DFT results

DFT (PBE) predicts that a substitutional Sb impurity at the Se site in a sheet of Sn2PtS4Se2 (substitution level 1/6) (remark: doubtful: the moment doesn't fit the electron count, so bands are partly filled on this k-mesh) has a calculated largest spacing between adjacent energy levels near the Fermi level of 1.134 eV and a calculated energy of the lowest unoccupied state relative to the highest occupied state of 0.000 eV. vdW-DF2 predicts that the (100) facet of MnP-type CoP (slab thickness = 7.5 Å) has a surface formation energy of 1.6 J/m². DFT (PBEsol) predicts that a neutral Sc antisite on the Al site in ordered Sc0.5Al0.5N (space group P3m1) (36-atom host supercell, chemical potentials taken from the elemental phases) has an energy of formation of -1.0 eV. DFT (r2SCAN) gives the (100) facet of Ta3WN4 (tantalum tungsten nitride) (space group Imm2) (slab thickness = 4.4 Å) a DOS within ~0.2 eV of E_F of 0.750 states/eV per atom. DFT (PBE) gives the (100) facet of Hf5ZrN6 (hafnium zirconium nitride) (space group C2/m) (slab thickness = 9.7 Å) a surface formation energy of 2.7 J/m². Measurements on the (111) surface of SrF2 (Fm-3m) find a surface energy of 0.43 J/m² (single crystal, (111) face, cleavage). PET-MAD-S 1.6+D3(BJ) (machine-learned potential) gives the (111) facet of strontiofluorite (SrF2) (slab thickness = 10.0 Å) a surface formation energy of 0.5 J/m². HSE06@PBE gives the (11-20) facet of GaAl2As3 (gallium aluminum arsenide) (space group P3m1) (slab thickness = 4.0 Å) a calculated band-gap energy of 2.5 eV. PBE+D3(BJ) predicts that the (11-20) facet of ordered CdS0.6Se0.4 (space group R3m) (slab thickness = 4.3 Å) has an electron affinity (EA) of 3.6 eV.